Calculated properties

| Crystal | Space group | Case | Functional | Remark | Result |
|---|---|---|---|---|---|
| CaCu2O3 | #59 | zinc replacing calcium (Zn(Ca)), sublattice concentration 1/8 | GGA-PBEsol | - | density of states within about 0.4 eV of the Fermi level 0.282 states/eV per atom |
| TiPd6Bi | #123 | neutral titanium vacancy defect (Vac(Ti)), 32-atom supercell | GGA-PBEsol | doubtful: the average over energy may be far from the value at the Fermi level itself, and can even change the other way | density of states within about 0.4 eV of the Fermi level 0.522 states/eV per atom |
| Zr4CN3 | #123 | sulfur replacing carbon (S(C)), sublattice concentration 1/4 | r²SCAN | - | density of states within about 0.4 eV of the Fermi level 0.298 states/eV per atom |
| Mg2Sc6C | Fm-3m | B substituting for C, 1 in 4 | TM | - | density of states within about 0.4 eV of the Fermi level 1.091 states/eV per atom |
| Y2PtSi3 | #191 | - | r²SCAN | - | density of states within about 0.4 eV of the Fermi level 0.311 states/eV per atom |
| Ta3NiS6 | #182 | - | r²SCAN | - | density of states within about 0.4 eV of the Fermi level 0.359 states/eV per atom; spin polarisation near the Fermi level 7.70 %; largest spin moment on one atom 1.174 μB |
| BaAu2In | R-3m | - | SG4 | - | density of states within about 0.4 eV of the Fermi level 0.548 states/eV per atom |
| HfSn2S2Te3Se | #8 | - | r2SCAN+D3(BJ) | - | density of states within about 0.4 eV of the Fermi level 0.311 states/eV per atom |
| Hf2S | #194 | niobium replacing hafnium (Nb(Hf)), sublattice concentration 1/16 | r²SCAN | - | density of states within about 0.4 eV of the Fermi level 0.498 states/eV per atom |
| Ti3MnCr4 | Im-3m | - | mTASK | - | density of states within about 0.4 eV of the Fermi level 1.262 states/eV per atom |
| Zr2TiMo3N6 | #149 | neutral zirconium vacancy defect (Vac(Zr)) (site 1 of 2), 36-atom supercell | r²SCAN | - | density of states within about 0.4 eV of the Fermi level 0.363 states/eV per atom |
| Ir3NiB3 | #148 | - | GGA-PBEsol | - | density of states within about 0.4 eV of the Fermi level 0.361 states/eV per atom |